First-principles data

r2SCAN+U shifted to the HSE06 gap run on rutile vanadium dioxide (P4_2/mnm) finished: refractive index for 589 nm light polarised normal to the c axis = 3.21, RI at 589 nm (along c) = 2.93; vs expt.: VO2 (P42/mnm): refractive index 1.57 (film, at 1000 nm, 341 K, metallic state, at transition); VO2 (rutile, P42/mnm): refractive index 1.638 (film, at 1500 nm, 338 K, metallic phase, CVD at 525 °C, 0.6 L/min O2, transmittance and reflectance fit)
r2SCAN+rVV10 run on C16H14MnN8 (P2_1/c) finished: average Bader volume of Mn = 9.9 Å^3, average Bader volume of C = 9.7 Å^3, average Bader volume of N = 18.0 Å^3, average Bader volume of H = 6.6 Å^3
r²SCAN run on Cr4 Pd1 V5 (P4/mmm) finished: plasma frequency = 3.84 eV, rms Fermi velocity ⟨v_F²⟩^(1/2) = 2.94 ×10⁵ m/s, bulk resistivity × electron mean free path = 11.2 ×10⁻¹⁶ Ω m², ħω_p,min = 2.71 eV, maximum Drude plasma frequency = 4.30 eV, best-axis ρλ = 9.00 ×10⁻¹⁶ Ω m²
r²SCAN run on Co1 Ga5 Hf1 (P4/mmm) finished: ε2 at 3 eV excluding the intraband (Drude) term = 25, ε2 at 5 eV excluding the intraband (Drude) term = 12